DFT results

Task: estimate the DFT (r2SCAN) result for tungsten dioxydiiodide (C2/c, no. 15).
Answer: formation energy -1.3 eV/atom

Q: What does DFT (r2SCAN) give for Lu₂O₂Te (I4/mmm, no. 139)?
A: The magnetic moment per atom is 0.0 μ_B/atom.

Q: What does r2SCAN+rVV10 give for Ag₂AlSe₄Tl (I-4, no. 82)?
A: The magnetic moment per atom is 0.0 μ_B/atom.

Q: What does DFT (PBEsol) give for Ga₆NbZr (P4/mmm, no. 123)?
A: The volume is 16 Å^3/atom.

Task: estimate the r2SCAN with independent particles and HSE06's gap, at long wavelengths result for F₃LiRa (Pm-3m, no. 221) (gap: HSE06, wavelength: 193, thickness: 500).
Answer: index of refraction n(λ → ∞) at the independent-particle level 1.58 and static birefringence Δn (IPA) 0.000

Q: What does DFT (LDA) give for Cl₆Li₂Se (P-31m, no. 162)?
A: The 1/α at 30.4 nm (TDDFT) is 296.5 nm, the 1/α at 58.4 nm (TDDFT) is 9.6 nm, the R(30.4 nm) from TDDFT is 0.36 %, the R(58.4 nm) from TDDFT is 11.9 % and the absorption length ratio L_abs(30.4 nm)/L_abs(58.4 nm) is 30.8.

Q: What does DFT (r2SCAN) give for F₄Lu₂O₂ (P-1, no. 2)?
A: The ε_s is 11.

Q: What does an optimally tuned hybrid (PBE-based) give for ScGa3O6 (R3)?
A: The tuned SR EXX fraction is 25.6 % and the spread Ω of the Wannier function used in the optimal tuning is 1.04 Å².

Q: What does a fit to the RPA's screening (on r2SCAN's bands) give for sodium disilicate (Ccc2, no. 37)?
A: The inverse screening length is 1.34 Å⁻¹.

Q: What does hybrid DFT (HSE06) give for CaWO4 (P2/c)?
A: The theoretical min. direct gap is 5.09 eV.

Q: What does r2SCAN+rVV10, averaged at 300 K give for GaS₂Y (R-3m, no. 166)?
A: The avg. m_h* is 0.28 m₀.

Task: estimate the DFT (r2SCAN) result for H₄ThY (P4/mmm, no. 123).
Answer: volume 13 Å^3/atom

Task: estimate the DD-RSH-CAM with spin-orbit coupling result for ZnGaSe2 (P3m1).
Answer: offset of the lowest direct gap above the band gap calculated with DD-RSH-CAM 0.00 eV

Q: What does DFT (r2SCAN) give for Co2NiBe3 (Cmcm)?
A: The theoretical bandgap energy is 0.0 eV.

Q: What does r2SCAN+rVV10 give for Cs₃NbO₈ (I-42m, no. 121)?
A: The volume is 18 Å^3/atom.

Q: What does r2SCAN+rVV10 give for HgIn₃Sb₃Te (R3m, no. 160)?
A: The magnetic moment per atom is 0.0 μ_B/atom.

Task: estimate the DFT (r2SCAN) result for CuGaS₅Zn₃ (C222₁, no. 20).
Answer: magnetic moment per atom 0.0 μ_B/atom

Q: What does r2SCAN+rVV10 give for gamma-silver sulfide iodide?
A: The volumetric mass density is 6.97 g cm⁻³, the energy above the convex hull of competing phases is 21 meV atom⁻¹ and the crystal binding energy relative to isolated atoms is 2.96 eV/atom.
When Ag3SI (β, Pm-3m) is measured, the density is 6.86 g/cm³ (single crystal, measured density).

Q: What does DFT (r2SCAN) give for Sr2GeC3H2 (R-3m)?
A: The ρ(300 K) is 32 uOhm cm.

Task: estimate the hybrid DFT (HSE06) result for AgAuCs₃I₅ (Pnma, no. 62).
Answer: theoretical min. direct gap 3.38 eV and theoretical energy gap including spin-orbit interaction 3.20 eV

Q: What does PBEsol, for the best-conducting or the mean polarisation give for LuPt₂Sc (Fm-3m, no. 225) (wavelength: 633, thickness: 10) (remark: above a zero of ε1 at 2.71 eV that is too damped to count)?
A: The lowest plasmon excitation energy (polarization-averaged or polarized along the best-conducting direction) is 12.31 eV.

Q: What does r2SCAN+rVV10 give for Cd₂Cl₂Se (I-4m2, no. 119)?
A: The volumetric mass density is 4.57 g cm⁻³ and the crystal binding energy relative to isolated atoms is 2.67 eV/atom.

Task: estimate the optB86b-vdW result for F₆NO₂P (C2/m, no. 12).
Answer: volumetric mass density 2.65 g cm⁻³ and energy above the convex hull of competing phases -70 meV atom⁻¹

Task: estimate the r2SCAN+rVV10 result for BaPb₂S₃ (I4/mmm, no. 139).
Answer: hole effective mass in the heaviest direction 0.55 m₀, energy separation between the highest and second-highest valence bands at the VBM k-point 0.54 eV, smallest splitting between the lowest and next conduction bands near the conduction band minimum 0.22 eV, smallest separation ΔE_min to the next band for near-edge hole states 0.24 eV, splitting between the spin-up and spin-down conduction band minima 0.00 eV and absolute VBM offset between spin channels 0.00 eV

Task: estimate the DFT (PBEsol) result for NaPtSb (F-43m, no. 216) (wavelength: 633, thickness: 10).
Answer: b* 29, C* 31, solar absorptance of a flat surface 31 %, daylight transmittance at a film thickness of 10 nm 64 %, width of the hyperbolic energy window 0.00 eV and polarization contrast in reflectance at 633 nm 0 points

Task: estimate the hybrid DFT (HSE06) result for Bi2ThO5 (C2/m).
Answer: theoretical min. direct gap 3.67 eV

Q: What does DFT (r2SCAN) give for HSi₅Th₃ (P-62m, no. 189)?
A: The magnetic moment per atom is 0.0 μ_B/atom.

Task: estimate the DFT (r2SCAN) result for Au₂Pd (Immm, no. 71).
Answer: magnetic moment per atom 0.0 μ_B/atom

Q: What does DFT (r2SCAN) give for Ba₂H₃N₃Sr (I4mm, no. 107)?
A: The magnetic moment per atom is 0.0 μ_B/atom.

Task: estimate the DFT (r2SCAN) result for La3BS6 (Cmc21).
Answer: ε_s 14

Q: What does hybrid DFT (HSE06) give for K4AgGaS4 (I222)?
A: The theoretical min. direct gap is 3.25 eV.

Task: estimate the DFT (PBEsol) result for BaPtP (P213) (wavelength: 532, thickness: 10).
Answer: b* -1, C* 1, solar absorptance of a flat surface 56 %, daylight transmittance at a film thickness of 10 nm 29 %, width of the hyperbolic energy window 0.00 eV and polarization contrast in reflectance at 532 nm 0 points